Simulation summary

| Crystal | Space group | Case | Theory | Remark | Result |
|---|---|---|---|---|---|
| Zr3Ge | P1 | neutral Zr vacancy (V_Zr) (4-fold site), cell size N_atoms = 32 | DFT-PBEsol | - | DOS near E_F (about ±0.4 eV) 1.014 states/eV per atom |
| ordered LaScHf0.5Zr0.5Pt2 | C222 | - | vdW-DF-cx | - | DOS near E_F (about ±0.4 eV) 0.831 states/eV per atom |
| Sc2Fe3Ir | P63/mmc | - | r²SCAN+rVV10 | doubtful: the run may have ended in a false, metastable or unconverged electronic or spin state | DOS near E_F (about ±0.4 eV) 0.832 states/eV per atom; maximum local spin moment 2.623 Bohr magnetons |
| Zn2PdMg5 | Fmmm | - | DFT-HSE06 | - | DOS near E_F (about ±0.4 eV) 0.273 states/eV per atom |
| Al7Ag2Y3 | C2/m | Zn replacing Al (Zn_Al) (6-fold site), 1 in every 21 substituted | DFT-PBEsol | - | DOS near E_F (about ±0.4 eV) 0.399 states/eV per atom |
| La4Co2ZnCd2 | Pm | - | DFT-r2SCAN | - | DOS near E_F (about ±0.4 eV) 0.834 states/eV per atom |
| CoRh4 | C2/m | - | OFR2 | - | DOS near E_F (about ±0.4 eV) 1.311 states/eV per atom; spin polarisation in the vicinity of the Fermi level -7.77 %; maximum local spin moment 1.767 Bohr magnetons |
| ordered TaW0.5Mo0.5Se4 | P1 | Sb replacing Se (Sb_Se) (site 7 of 8), 1 in every 16 substituted | DFT-r2SCAN | doubtful: the cells may differ in a second way, such as a distortion that only some of them made, so their differences needn't come from the stated change | DOS near E_F (about ±0.4 eV) 0.446 states/eV per atom |
| Y6As2SbBi3 | P-1 | - | DFT-r2SCAN | - | DOS near E_F (about ±0.4 eV) 0.135 states/eV per atom |
| Ni2UP2 | I4/mmm | - | optPBE-vdW | - | DOS near E_F (about ±0.4 eV) 1.270 states/eV per atom; spin polarisation in the vicinity of the Fermi level 41.69 %; maximum local spin moment 1.553 Bohr magnetons |
| Nb2MnFe2Al | Cmcm | - | optB88-vdW | - | DOS near E_F (about ±0.4 eV) 0.930 states/eV per atom; spin polarisation in the vicinity of the Fermi level 27.32 %; maximum local spin moment 1.524 Bohr magnetons |
| keithconnite (Pd20Te7) | - | Cl replacing Te (Cl_Te) (12-fold site), 1 in every 14 substituted | DFT-HSE06 | - | DOS near E_F (about ±0.4 eV) 0.344 states/eV per atom |
| Al2CuTi | R-3m | Ni replacing Cu (Ni_Cu) (next to 6 Cu and 6 Ti), 1 in every 8 substituted | DFT-r2SCAN | doubtful: the average over energy may be far from the value at the Fermi level itself, and can even change the other way | DOS near E_F (about ±0.4 eV) 0.691 states/eV per atom |
| D019 Ir3W | P63/mmc | Co replacing W (Co_W), 1 in every 6 substituted | DFT-HSE06 | - | DOS near E_F (about ±0.4 eV) 0.376 states/eV per atom; spin polarisation in the vicinity of the Fermi level -13.98 %; cell spin magnetic moment 3.233 Bohr magnetons; maximum local spin moment 2.504 Bohr magnetons |
| D019 GaFe3 | - | Mn replacing Fe (Mn_Fe), 1 in every 18 substituted | DFT-HSE06 | doubtful: the cells may differ in a second way, such as a distortion that only some of them made, so their differences needn't come from the stated change | DOS near E_F (about ±0.4 eV) 0.359 states/eV per atom; spin polarisation in the vicinity of the Fermi level -38.14 %; cell spin magnetic moment 50.16 Bohr magnetons |
| Ta2CrMn3 | R-3m | Zn substituting for Mn, 16.7% Zn | optPBE-vdW | - | DOS near E_F (about ±0.4 eV) 1.097 states/eV per atom; spin polarisation in the vicinity of the Fermi level 7.62 %; cell spin magnetic moment 3.017 Bohr magnetons; maximum local spin moment 1.328 Bohr magnetons |
| Ti2Hf5C3N4 | R3m | Zr replacing Hf (Zr_Hf) (site 5 of 5), x_Zr = 20% | rev-vdW-DF2 | - | DOS near E_F (about ±0.4 eV) 0.281 states/eV per atom |
| Ti10Ge7 | P-31m | - | vdW-DF3-opt2 | - | DOS near E_F (about ±0.4 eV) 0.757 states/eV per atom |
| Ta2W2SSe7 | Pm | Sc substituting for W (next to 2 S and 4 Se), 1 in 8 | rVV10 | - | DOS near E_F (about ±0.4 eV) 0.482 states/eV per atom |
| Bi3CuLa5 | P63/mcm | - | BLYP | - | DOS near E_F (about ±0.4 eV) 1.107 states/eV per atom |
| In3Y9O2 | P-3m1 | Pb replacing In (Pb_In) (site 1 of 2), 1 in every 6 substituted | DFT-HSE06 | - | DOS near E_F (about ±0.4 eV) 0.709 states/eV per atom |
| PdZr2Si2 | P4/mbm | neutral Pd on the Zr site (Pd_Zr), cell size N_atoms = 40 | MS0 | doubtful: the average over energy may be far from the value at the Fermi level itself, and can even change the other way | DOS near E_F (about ±0.4 eV) 0.401 states/eV per atom |
| Rh5Te8 | P-3m1 | P replacing Te (P_Te) (3-fold site), 1 in every 16 substituted | DFT (LDA) | - | DOS near E_F (about ±0.4 eV) 0.595 states/eV per atom |
| ordered Sr0.5Ca0.5Ni2Sn | P-6m2 | Zn replacing Sn (Zn_Sn), x_Zn = 25% | WC | - | DOS near E_F (about ±0.4 eV) 0.657 states/eV per atom |